* monoclinic zirconium(IV) oxide, Ta–Y complex (Ta_Zr–Y_Zr), charge +1, spin 1/2, about C1 symmetry: r2SCAN on HSE06 geometries summed spin population Σρ(O) 1.05 electrons, summed spin population Σρ(Ta) 0.00 electrons, summed spin population Σρ(Y) -0.01 electrons, summed spin population Σρ(Zr) -0.05 electrons
* tetragonal SrTiO3 [I4/mcm], Tc on Ti's site, charge +2, spin 1/2, about C1 symmetry: PBEsol on HSE06 geometries (remark: some of the distortion may be the host's own) summed spin population Σρ(O) 0.32 electrons, summed spin population Σρ(Sr) 0.01 electrons, summed spin population Σρ(Tc) 0.59 electrons, summed spin population Σρ(Ti) 0.08 electrons